Calculated properties

Crystal	Space group	System	Method	Remark	Result
NbWCo4	P-3m1	Zr substituting for Nb, 1 in 6	r2SCAN+SOC	doubtful: it includes the strain energy of another functional's geometry	substitution energy -0.15 eV
Sn2ReMoS8	P-6m2	-	LDA	-	density of states within about 0.4 eV of the Fermi level 0.248 states/eV per atom
α-ThCl4	-	(100) surface, 12.9 Å film	HSE06	-	surface energy 0.10 J/m2
Mo2Si3C5	Cm	neutral Mo vacancy, 30-atom cell	PBEsol	doubtful: the average over energy may be far from the value at the Fermi level itself, and can even change the other way	density of states within about 0.4 eV of the Fermi level 0.399 states/eV per atom
Ti2Ta2Zn	Fmmm	(100) surface, 5.2 Å film	PBEsol	-	surface energy 2.22 J/m2
FeSi-type GaPd	-	(001) surface, 14.6 Å film	HSE06	-	theoretical band gap 0.00 eV
MgCdZn6O8	P3m1	neutral Zn vacancy (site 1 of 2), 32-atom cell, from the pure elements	MACE-MPA-0 (machine-learned potential)	-	formation energy 4.45 eV
HgMg2Se3	Cc	(010) surface, 19.1 Å film	HSE06	-	electron affinity 4.20 eV
Mn3WO6	R3	Ag substituting for Mn (site 2 of 3), 1 in 12	r2SCAN	-	net spin moment of the cell 16 μB; largest spin moment on one atom 4.302 μB
Sc3ZrO6	P21/m	N substituting for O (site 2 of 6), 1 in 24	HSE06	-	density of states within about 0.4 eV of the Fermi level 0.056 states/eV per atom
La2NiAu2	C2/m	(010) surface, 8.0 Å film	PET-OMat-S (machine-learned potential)	-	surface energy 0.90 J/m2
SeO2	Pmc21	Au replacing Se (Au_Se) (site 2 of 2), 1 in 8	r2SCAN+D3(BJ)	-	net spin moment of the cell 1 μB; largest spin moment on one atom 0.355 μB
Ba2Pd6AuB	R-3m	Ag substituting for Pd, 1 in 24	r2SCAN	-	density of states within about 0.4 eV of the Fermi level 0.271 states/eV per atom
Ga3PAs2	C2221	(110) surface, 10.6 Å film	r2SCAN+SOC	doubtful: it includes the strain energy of another functional's geometry	surface energy 1.18 J/m2
Ag3Au12Mn	P4/mmm	-	SCAN+rVV10	doubtful	density of states within about 0.4 eV of the Fermi level 0.308 states/eV per atom
Cs4RuO4	I4/m	(001) surface, 11.8 Å film	PBEsol	not the ground state	electron affinity 1.58 eV
Al3Ru4Mo	P4/mmm	neutral Mo monovacancy (V_Mo), 32-atom cell, from the pure elements	HSE06	doubtful: it includes the strain energy of another functional's geometry	formation energy 5.03 eV
RuPb8	P-62m	-	r2SCAN	-	elastic constant C33 57.94 GPa; elastic constant C44 13.75 GPa; Poisson's ratio (Hill average) 0.405; longitudinal speed of sound in a polycrystal 2.229 km/s; transverse speed of sound in a polycrystal 0.890 km/s; elastic Debye temperature 98.19 K
HgCd2Te3	Pmn21	-	r2SCAN+rVV10	-	volume 34.7 Å³/atom
HgRbCsTe	F-43m	As replacing Te (As_Te), 1 in 8	HSE06	doubtful: it includes the strain energy of another functional's geometry	substitution energy 2.72 eV
Pt10GeSi4	P-1	Sn replacing Si (Sn_Si) (site 2 of 2), 1 in 8	r2SCAN+SOC	doubtful: it includes the strain energy of another functional's geometry	substitution energy 1.02 eV
MnSi2	I4/mmm	(001) surface, 14.6 Å film	PBEsol	-	mean distance to the nearest neighbour 2.422 Å; distance between the film's outermost nuclei 13.61 Å; shortest distance between two atoms 2.384 Å
CuAl2-type Sn2Fe	-	Na replacing Fe (Na_Fe), 1 in 8	PBEsol	not the ground state	density of states within about 0.4 eV of the Fermi level 0.630 states/eV per atom; spin polarisation near the Fermi level -26.00 %; net spin moment of the cell 9.896 μB; largest spin moment on one atom 1.952 μB
ZnAgCuSiSe2Te2	C2	-	r2SCAN	-	volume 25.4 Å³/atom
Zn5MgSe2Te4	P3m1	neutral Mg on the Se site (Mg_Se) (site 2 of 2), 36-atom cell	mTASK	-	net spin moment of the cell 2 μB; largest spin moment on one atom 0.204 μB
CuCdAlS3	Cm	(010) surface, 3.8 Å film	r2SCAN+D3(BJ)-ATM	doubtful: it includes the strain energy of another functional's geometry	surface energy 0.54 J/m2
InBiO2	R-3m	-	r2SCAN	doubtful	density of states within about 0.4 eV of the Fermi level 0.185 states/eV per atom
TiPtSi2	Pmn21	(100) surface, 4.0 Å film	PBEsol	-	density of states within about 0.2 eV of the Fermi level 0.554 states/eV per atom
face-centered cubic Pd	-	substitutional Re dopant (Re_Pd), 12.5% Re	HSE06	-	density of states within about 0.4 eV of the Fermi level 0.738 states/eV per atom; spin polarisation near the Fermi level 13.15 %; largest spin moment on one atom 1.826 μB
Pt8Ge	I4/mmm	(001) surface, 7.9 Å film	r2SCAN+SOC	-	density of states within about 0.2 eV of the Fermi level 0.951 states/eV per atom
ScHfZr2N4	P2/m	neutral Hf-on-Sc antisite, 32-atom cell	PBEsol	-	density of states within about 0.4 eV of the Fermi level 0.283 states/eV per atom
Cu2SrO3	Pmmn	Ba replacing Sr (Ba_Sr), 1 in 8	r2SCAN	-	lattice constant a 3.935 Å; lattice constant b 11.49 Å; lattice constant c 3.561 Å; mean distance from the doped site to its 8 nearest neighbours 2.738 Å; change in volume per atom 1.675 %